{"formula": "Ca3Pb", "sg": "Pm-3m", "xc": "DFT-PBEsol", "bulk modulus [GPa]": 29}
{"formula": "tetragonal ordered In0.5Al0.5Sb", "sg": "P-4m2, No. 115", "xc": "DFT-PBEsol", "remark": "without LO-TO splitting", "top optical phonon [cm⁻¹]": 308}